DFT results

At the harmonic transition-state theory on r²SCAN+rVV10//rev-vdW-DF2 level, HCHO* dissociation into CH2* + O* on the Mo(110) surface at an acac coverage of 2.3 nm⁻² (1.75 nm² cell, acac: acetylacetonate) (remark: the same calculation in rev-vdW-DF2 missed its lab check on clean surfaces' barriers; the layer has a lower arrangement that the search missed; any barrier to entering the layer is left out) shows a log10 of the reaction probability per collision from the gas (300 °C, if the layer doesn't block it) of 0.0.

At the harmonic transition-state theory on r²SCAN+rVV10//rev-vdW-DF2 level, the reaction Ni(iPr-dad)2* → Ni(CH3CH(CH3)NCHCHNC(CH3)CH3)(iPr-dad)* + H* on Ni/Si-terminated NiSi(111) precovered with 3.9 I per nm² (1.54 nm² cell, iPr-dad: 1,4-diisopropyl-1,4-diazabutadiene) (remark: the same calculation in rev-vdW-DF2 missed its lab check on clean surfaces' barriers; any barrier to entering the layer is left out; may be too fast, as any rise to the separated fragments isn't counted) shows a log10 of the reaction probability per collision from the gas (300 °C, if the layer doesn't block it) of -0.1.

According to harmonic transition-state theory on r²SCAN+rVV10//rev-vdW-DF2, the reaction SiH3Cl* → SiH2Cl* + H* on Si-terminated CoSi2(111) precovered with 6.3 CH2CHCH2 per nm² (1.12 nm² cell) (remark: the same calculation in rev-vdW-DF2 missed its lab check on clean surfaces' barriers; the barrier may be too high, as the path starts above the reactants' lowest state; the surface itself rearranges; the layer rearranges into a higher form than its reference, and a lower one may exist; the search may have missed a lower arrangement of the layer; a lower path may have been missed; DFT didn't follow the whole path) has a log10 of the reaction probability per collision from the gas (300 °C, if the layer doesn't block it) of -19.0.

According to harmonic transition-state theory on optB88-vdW//rev-vdW-DF2, the dissociation of adsorbed N2H4 into adsorbed NH2NH and H on CO-precovered Rh(111) (9.9 CO per nm²) (simulation cell of 1.01 nm² in the surface plane) (remark: the same calculation in rev-vdW-DF2 missed its lab check on clean surfaces' barriers; any barrier to entering the layer is left out) has a log10 of the reaction probability per collision from the gas (300 °C, if the layer doesn't block it) of -0.1.

At the harmonic transition-state theory on RPBE//rev-vdW-DF2 level, the conversion of adsorbed (CH3)2NNH2 to adsorbed CH3N(CH2)NH2 plus adsorbed hydrogen on Ru(0001) covered beforehand by 1.3 COD per nm² (1.59 nm² cell, cod: 1,5-cyclooctadiene) (remark: any barrier to entering the layer is left out; may be too fast, as any rise to the separated fragments isn't counted) shows a log10 of the reaction probability per collision from the gas (300 °C, if the layer doesn't block it) of -10.7.

At the harmonic transition-state theory on r²SCAN+rVV10//rev-vdW-DF2 level, the reaction RhCl(CO)2* → Rh(CO)2* + Cl* on Si-terminated MnP-type RhSi(011) (axes b < a < c) precovered with 20.2 Rh per nm² (1.58 nm² cell) (remark: the same calculation in rev-vdW-DF2 missed its lab check on clean surfaces' barriers; the surface itself rearranges; may be too fast, as any rise to the separated fragments isn't counted) shows a log10 of the reaction probability per collision from the gas (300 °C) of 0.0.

According to harmonic transition-state theory on optB88-vdW//rev-vdW-DF2, the reaction Pt(CH2CHCH2)2* → Pt(CH2CHCH2)* + CH2CHCH2* on Si-terminated PtSi(011) (axes b < a < c) precovered with 15.8 Si per nm² (simulation cell of 1.58 nm² in the surface plane) (remark: the same calculation in rev-vdW-DF2 missed its lab check on clean surfaces' barriers; the barrier may be far too high, as the path may not begin at the reactant's lowest pose; the surface itself rearranges; the search may have missed a lower arrangement of the layer; may be too fast, as any rise to the separated fragments isn't counted) has a log10 of the reaction probability per collision from the gas (300 °C) of 0.0.

According to harmonic transition-state theory on rev-vdW-DF2, the dissociation of adsorbed IrCl(CO)3 into adsorbed Ir(CO)3 and Cl on CH3-precovered Ir(111) (5.8 CH3 per nm²) (simulation cell of 1.03 nm² in the surface plane) (remark: this method missed its lab check on clean surfaces' barriers; no saddle, as the path falls straight to the products; may be too fast, as any rise to the separated fragments isn't counted) has a log10 of the reaction probability per collision from the gas (300 °C, if the layer doesn't block it) of 0.0.